Computed values

amorphous Al₂O₃ with 7.2×10¹⁴ OH/cm², full inhibitor layer of dichlorodimethylsilane (bound by SiMe2Cl2 + H* → SiC2H6Cl* + HCl), surface cell area 1.11 nm², 3.6 molecules nm⁻² by r2SCAN+rVV10 (remark: one patch of a glass that a learned potential made; the slab has a lower form) -> maximum gap diameter in the layer after loss of its most weakly bound molecule 3.9 Å, van der Waals surface coverage 0.96, maximum opening diameter 0.9 Å, average height of each molecule's highest atom above the surface 3.6 Å
Mo(110) with a (2×1) array of threefold-coordinated O adatoms at a coverage of 0.5 ML, full inhibitor layer of butanethiol (bound by BuSH → C4H9S* + ½ H2), surface cell area 1.82 nm², 5.0 molecules nm⁻² by r2SCAN+rVV10 -> maximum gap diameter in the layer after loss of its most weakly bound molecule 2.4 Å, van der Waals surface coverage 0.96, maximum opening diameter 1.0 Å, average height of each molecule's highest atom above the surface 6.5 Å
OH-terminated disordered RuO₂ layer on Ru(0001) at 3.8 OH/nm², modelling native ruthenium oxide, full inhibitor layer of bis(dimethylamino)dimethylsilane (bound by SiMe2(NMe2)2 + H* → SiC4H12N* + C2H7N), surface cell area 1.57 nm², 1.9 molecules nm⁻² by r2SCAN+rVV10 (remark: its electronic state is in doubt; one patch of a glass that a learned potential made) -> maximum gap diameter in the layer after loss of its most weakly bound molecule 7.0 Å, van der Waals surface coverage 0.80, maximum opening diameter 2.9 Å, average height of each molecule's highest atom above the surface 3.3 Å
amorphous Si3N4 with 4.3 NH2 and 4.3 NH per nm², full inhibitor layer of butylamine (bound by BuNH2 → C4H11N*), 1.16 nm² cell, 1.7 molecules per nm² by r2SCAN+rVV10 (remark: another form might fill its gaps; one patch of a glass that a learned potential made; sensitive to the site; the slab has a lower form) -> maximum gap diameter in the layer after loss of its most weakly bound molecule 8.0 Å, van der Waals surface coverage 0.51, maximum opening diameter 5.2 Å, average height of each molecule's highest atom above the surface 4.5 Å